At the r2SCAN+rVV10 level, a 2-atom Nb cluster on Si(111), with one CH3 on each top Si atom (lowest flat-lying form) shows a shortest Nb-Nb distance in the cluster of 2.09 angstrom, a shortest adsorbate–H(surface) distance of 2.21 angstrom, a Q_Bader of the cluster of 0.18 e, a Hirshfeld net spin population N↑ − N↓ of the cluster of 0.0 μB and an adhesion energy relative to the free cluster frozen in its supported geometry (positive = bound) of 0.60 eV. According to r2SCAN+rVV10, a 3-atom Nb cluster on Ta(110) (lowest flat-lying form) has a shortest Nb-Nb distance in the cluster of 2.66 angstrom, a shortest adsorbate–Ta(surface) distance of 2.58 angstrom, a Q_Bader of the cluster of -0.17 e, a Hirshfeld net spin population N↑ − N↓ of the cluster of 0.0 μB and an adhesion energy relative to the free cluster frozen in its supported geometry (positive = bound) of 13.38 eV. At the r2SCAN+rVV10 level, Nb ad-cluster of 6 atoms on Al(111) (energetically best mounded or standing shape) shows a shortest Nb-Nb distance in the cluster of 2.45 angstrom, a shortest adsorbate–Al(surface) distance of 2.62 angstrom, a Hirshfeld net spin population N↑ − N↓ of the cluster of 0.5 μB and an adhesion energy relative to the free cluster frozen in its supported geometry (positive = bound) of 12.57 eV. At the r2SCAN+rVV10 level, a 6-atom Nb cluster on monolayer 1T-PtSe2 (lowest heaped or upright form) shows a shortest Nb-Nb distance in the cluster of 2.51 angstrom, a shortest adsorbate–Se(surface) distance of 2.50 angstrom, a Q_Bader of the cluster of 3.01 e, a Hirshfeld net spin population N↑ − N↓ of the cluster of 0.7 μB and an adhesion energy relative to the free cluster frozen in its supported geometry (positive = bound) of 9.62 eV. At the r2SCAN+rVV10 level, Nb_6 cluster on uncovered β-Si3N4(0001) (energetically best mounded or standing shape) (remark: an atom lies within the surface; the surface is metastable, as it has a lower form) shows a shortest Nb-Nb distance in the cluster of 2.47 angstrom, a shortest adsorbate–N(surface) distance of 2.06 angstrom, a Q_Bader of the cluster of 4.81 e, a Hirshfeld net spin population N↑ − N↓ of the cluster of 1.5 μB and an adhesion energy relative to the free cluster frozen in its supported geometry (positive = bound) of 22.33 eV. At the r2SCAN+rVV10 level, a 6-atom Nb cluster on hydroxylated α-Al2O3(0001), with 15.3 bridging OH per nm² (energetically best mounded or standing shape) (remark: may include a change of the surface itself) shows a shortest Nb-Nb distance in the cluster of 2.30 angstrom, a shortest adsorbate–O(surface) distance of 2.29 angstrom, a Q_Bader of the cluster of 0.42 e, a Hirshfeld net spin population N↑ − N↓ of the cluster of 1.9 μB and an adhesion energy relative to the free cluster frozen in its supported geometry (positive = bound) of 3.43 eV.